Computed values

Task: estimate the HSE06//r2SCAN+rVV10 result for the reaction OH(surface) + 1/2 F2(g) → F(surface) + 1/2 O2(g) + 1/2 H2(g) on hydroxylated wurtzite-structure ZnO(0001) with 5.6 bridging OH per nm², following replacement of 0.9 OH per nm² with F (1.08 nm² cell) (remark: not checked against measurements; the polar slab has an unscreened field).
Answer: integral reaction energy at this coverage, averaged from zero coverage -0.75 eV

Q: What does r2SCAN+rVV10 give for the reaction 1/2 S2(g) → S(surface) on RuAl (110) surface, bare before adsorption, with 1.0 × 10¹⁴ S atoms/cm² adsorbed (1.00 nm² cell) (remark: this method missed its lab check; r2SCAN+rVV10's magnetism here may be an artefact)?
A: The integral reaction energy at this coverage, averaged from zero coverage is -3.05 eV.

Q: What does HSE06//r2SCAN+rVV10 give for the reaction O(surface) + Br2(g) → 2 Br(surface) + 1/2 O2(g) on initially clean m-HfO₂(1̄11) after O → 2 Br exchange at 1.5 O sites per nm² (1.31 nm² cell) (remark: not checked against measurements)?
A: The integral reaction energy at this coverage, averaged from zero coverage is -0.42 eV.

Q: What does RPBE//r2SCAN+rVV10 give for the reaction 1/2 O2(g) → O(surface) on O-covered Cu(110) at a coverage of 1.4 O atoms/nm², starting from the clean surface (0.72 nm² cell) (remark: r2SCAN+rVV10 missed its lab check)?
A: The integral reaction energy at this coverage, averaged from zero coverage is -1.16 eV.